First-principles data

PBEsol run on AlGeP (R3m, #160) finished: calculated direct band gap = 1.002 eV
r²SCAN+rVV10 run on beta-Y2Si2O7 (C2/m) (remark: doubtful: it includes the strain energy of another functional's geometry) finished: formation energy per atom = -3.60 eV per atom
PBEsol run on Nb4Ni4SiGe3 (I4mm), -0.75% uniaxial strain along [110] finished: volume per atom = 13.8 Å³/atom
HSE06 run on CdNa2P2Zn (P-6m2, #187) finished: density ρ = 3.632 g cm⁻³, mean NN distance = 2.693 Å, lattice parameter a = 4.216 Å, c lattice constant = 8.484 Å, Na-site bond length averaged over the 12 nearest neighbours = 3.229 Å
PET-MAD-S 1.6 (machine-learned potential) run on AuBaGaGe2 (I-4m2, #119) finished: Voigt–Reuss–Hill shear modulus = 23.01 GPa, isotropic Young's modulus in the Voigt–Reuss–Hill (VRH) scheme = 61.20 GPa, elastic stiffness constant C11 = 89.35 GPa, elastic stiffness constant C12 = 43.03 GPa, elastic stiffness constant C13 = 49.53 GPa, elastic stiffness constant C33 = 77.53 GPa
DD-r²SCANH run on rocksalt strontium sulfide, under uniaxial strain of +1.6% in the [111] direction, other dimensions fixed finished: calculated direct band gap = 4.695 eV; vs measured: unstrained SrS (NaCl type, Fm-3m): smallest direct gap = 4.83 eV (single crystal, 2 K, direct gap at X point)
PBEsol run on Al3In2N5 (R-3m, #166), +1% uniaxial strain parallel to [11-20] finished: volume per atom = 10.0 Å³/atom
PBEsol run on Mg2InN (P63/mmc) finished: K0 = 64 GPa
LDA (VWN) run on Br2Cl2In2Pb (C2/m, #12) finished: calculated VBM–CBM gap = 1.70 eV
rSCAN run on Nb4InC2Se (P-6m2) finished: calculated VBM–CBM gap = 0.00 eV
SG4 run on LiNa2Rh3Sn3Zr3 (Imm2, #44) finished: energy relative to the composition-weighted average of LiZrRhSn and NaZrRhSn in their F-43m forms = 4.342 meV atom⁻¹
PBEsol run on In2LaNi4Y (P-6m2, #187) finished: intrinsic resistivity at 300 K = 23.0 μΩ cm
PET-OMat-S (machine-learned potential) run on Au3VY2 (R-3m, #166) finished: Voigt–Reuss–Hill shear modulus = 28.50 GPa, isotropic Young's modulus in the Voigt–Reuss–Hill (VRH) scheme = 76.84 GPa, elastic stiffness constant C11 = 117.0 GPa, elastic stiffness constant C12 = 66.44 GPa, elastic stiffness constant C13 = 58.11 GPa, elastic stiffness constant C33 = 165.6 GPa
BEEF-vdW run on Y2Sc2Sn2N (I4/mmm) finished: volume per atom = 22.5 Å³/atom
HSE06 run on TaIrSi (F-43m), -0.75% biaxial strain in the (001) plane finished: calculated direct band gap = 1.857 eV
PET-MAD-S 1.6 (machine-learned potential) run on Ge5S2SnTe4 (Cm, #8), +1% uniaxial strain parallel to [100] finished: lowest optical-branch frequency at the BZ center (negative for an imaginary mode) = 41.11 cm^-1